Simulation summary

[r²SCAN with spin–orbit coupling] O3SnTl2 (No. 62): undoped Seebeck coefficient (a, 900 K) = -533 μV/K, undoped Seebeck coefficient (b, 900 K) = -183 μV/K, undoped Seebeck coefficient (c, 900 K) = -655 μV/K
[r²SCAN with spin–orbit coupling] AlGeSe (No. 166) (remark: The undoped crystal's own electrons and holes change the coefficient by 10 μV/K or more up to 10¹⁸ per cm³ at 900 K, and the second set's often at heavier doping and lower temperature too. Those values hang on the gap, and on giving electrons and holes the same relaxation time. r2SCAN usually makes a gap too narrow. HSE06 gives these bands a gap of 1.27 eV): undoped Seebeck coefficient (a, 600 K) = 249 μV/K, undoped Seebeck coefficient (a, 900 K) = 119 μV/K, undoped Seebeck coefficient (c, 600 K) = -1099 μV/K, undoped Seebeck coefficient (c, 900 K) = -788 μV/K
[r²SCAN with spin–orbit coupling] As2Ba2Ge (No. 14) (remark: The undoped crystal's own electrons and holes change the coefficient by 10 μV/K or more up to 10¹⁸ per cm³ at 600 K and up to 10¹⁹ at 900 K, and the second set's often at heavier doping and lower temperature too. Those values, of which some even have their sign reversed, hang on the gap, and on giving electrons and holes the same relaxation time. r2SCAN usually makes a gap too narrow. HSE06 gives these bands a gap of 0.91 eV): undoped Seebeck coefficient (best conducting, 600 K) = -429 μV/K, undoped Seebeck coefficient (best conducting, 900 K) = -287 μV/K, undoped Seebeck coefficient (second, 600 K) = -455 μV/K, undoped Seebeck coefficient (second, 900 K) = -404 μV/K, undoped Seebeck coefficient (third, 600 K) = 519 μV/K, undoped Seebeck coefficient (third, 900 K) = 351 μV/K
[r²SCAN with spin–orbit coupling] GeS (No. 11) (remark: The undoped crystal's own electrons and holes change the coefficient by 10 μV/K or more up to 10¹⁹ per cm³ at 600 K and up to 10¹⁹ at 900 K, and the second set's often at heavier doping and lower temperature too. Those values hang on the gap, and on giving electrons and holes the same relaxation time. r2SCAN usually makes a gap too narrow. HSE06 gives these bands a gap of 0.47 eV): undoped Seebeck coefficient (300 K) = 8 μV/K, undoped Seebeck coefficient (600 K) = 1 μV/K, undoped Seebeck coefficient (900 K) = -3 μV/K
[HSE06 with spin–orbit coupling] Tl2O (R-3m): undoped Seebeck coefficient (a, 600 K) = -258 μV/K, undoped Seebeck coefficient (a, 900 K) = -231 μV/K, undoped Seebeck coefficient (c, 600 K) = -14 μV/K, undoped Seebeck coefficient (c, 900 K) = 64 μV/K
[r²SCAN with spin–orbit coupling] CdHgS2 (No. 160) (remark: The undoped crystal's own electrons and holes change the coefficient by 10 μV/K or more up to 10¹⁸ per cm³ at 600 K and up to 10¹⁹ at 900 K, and the second set's often at heavier doping and lower temperature too. Those values, of which some even have their sign reversed, hang on the gap, and on giving electrons and holes the same relaxation time. r2SCAN usually makes a gap too narrow. HSE06 gives these bands a gap of 1.11 eV): undoped Seebeck coefficient (300 K) = -680 μV/K, undoped Seebeck coefficient (600 K) = -316 μV/K, undoped Seebeck coefficient (900 K) = -198 μV/K
[r²SCAN with spin–orbit coupling] O5Sn2Zn (No. 63): undoped Seebeck coefficient (900 K) = -587 μV/K
[HSE06 with spin–orbit coupling] stannite CuZn2GaSe4 (I-42m): undoped Seebeck coefficient (a, 900 K) = -688 μV/K, undoped Seebeck coefficient (c, 900 K) = -679 μV/K